Calculated properties

- orthorhombic Ca₂Y₂AgAuTe₆ (space group #38): BEEF-vdW CBM effective mass 0.65 m₀
- Pb3CdTe4 (space group Pmmm), +2% biaxial strain in the (001) plane, other dimensions held: DFT (PBEsol) minimum optical phonon frequency ω_min at the Γ point (imaginary modes negative) -48.68 cm⁻¹
- cubic BaY₃Pd (space group #221): PET-OMat-S (machine-learned potential) polycrystalline shear modulus in the Voigt-Reuss-Hill approximation 18.93 GPa, polycrystalline Young's modulus (Hill) 49.19 GPa, C11 71.73 GPa, C12 25.34 GPa, C44 16.52 GPa, ν_H 0.299
- tetragonal Ba₄MgAl (space group #123): hybrid DFT (HSE06) volume per atom 48.0 A^3/atom
- TiCuAg (space group P63/mmc): hybrid DFT (HSE06) incompressibility 124 GPa
- KAlO2 (space group P63/mmc): DFT (LDA) enthalpy of formation -2.71 eV atom⁻¹ [experiment: KAlO2 (Pbca): formation enthalpy -1141 kJ/mol (298 K)]
- Be2Ge2P3Bi (space group C2): optB86b-vdW computed E_g 0.16 eV
- cubic Ca₂TiSnO₆ (space group #225): DFT (LDA) enthalpy of formation -2.95 eV atom⁻¹
- orthorhombic KMgVO₄ (space group #63): HSE06+BSE lowest direct exciton binding energy 2.140 eV, spectral position of the lowest-energy bright exciton 3.409 eV, RI at 589 nm (incl. excitons) 1.941
- monoclinic Na₂InScSeS₃ (space group #6): r²SCAN+SOC computed E_g 1.44 eV
- SrSnS2 (space group Cm): DFT (r2SCAN) direction-averaged hole mass m_h (harmonic mean) 0.163 m₀
- rhombohedral Zr₃S₂Se₄ (space group #146), -1% [0001] uniaxial strain: HSE06+D3 computed lowest direct band-gap energy E_dir 1.890 eV, strain energy E_s 0.246 meV atom⁻¹, σ_uniaxial (tensile > 0) -0.248 GPa
- trigonal Rh₂In₂Sn (space group #164), (0001) in-plane biaxial strain of +3%, no out-of-plane cell relaxation: DFT (r2SCAN) mean NN distance 2.769 Å, minimum first-shell distance around Rh 2.765 Å, distance from rhodium to the furthest atom in its first coordination sphere 3.079 Å
- tetragonal ordered LiCl₀.₅Br₀.₅ (space group #115), P = 2 GPa: r²SCAN+D3(BJ) volume per atom 20.6 A^3/atom
- rhombohedral Lu₂PbI₂ (space group #166): r²SCAN+D3(BJ) computed E_g 0.27 eV
- orthorhombic Pb₇HgTe₈ (space group #47): DFT (PBEsol) (remark: without LO-TO splitting) highest-frequency Γ mode without LO–TO splitting 119 cm⁻¹
- tetragonal LaTiAu₂Zn (space group #119): r²SCAN+rVV10 density of states N(E) averaged over approximately E_F ± 0.2 eV 0.918 states/eV per atom
- rhombohedral Cd₆SeTe₅ (space group #146): DFT (PBEsol) (remark: doubtful) ε(0) 11.5
- B2 TiRu, strained +4.5% in shear between [001] and [110]: DFT (r2SCAN) minimum optical phonon frequency ω_min at the Γ point (imaginary modes negative) 216.6 cm⁻¹
- monoclinic ordered Cd₀.₆Zn₀.₄Se₀.₆S₀.₂Te₀.₂ (space group #8), +1% [010] uniaxial strain: rev-vdW-DF2 strain energy E_s 0.422 meV atom⁻¹, σ_uniaxial (tensile > 0) 0.472 GPa
- rhombohedral ordered Mg₀.₂₅Hg₀.₇₅S₀.₅Se₀.₅ (space group #160): hybrid DFT (HSE06) computed lowest direct band-gap energy E_dir 0.455 eV, direction-averaged hole mass m_h (harmonic mean) 0.158 m₀
- trigonal Ca₂MgSe₃ (space group #164): DFT (r2SCAN) CBM effective mass 0.43 m₀
- AgMnO2 (space group C2/m), +2% biaxial strain in the (100) plane, other dimensions held: DFT (LDA) (remark: not the ground state) density of states N(E) averaged over approximately E_F ± 0.2 eV 0.193 states/eV per atom, ⟨v_F⟩ 2.061 10⁵ m/s, spin polarization near the Fermi level 30.65 %, largest local magnetic moment (spin contribution) 3.567 μB
- Ga3AlN2P2 (space group Cm), +1.5% uniaxial strain along [010]: DFT (r2SCAN) distance from gallium to the furthest atom in its first coordination sphere 2.321 Å, average strain perpendicular to the loading direction -0.350 %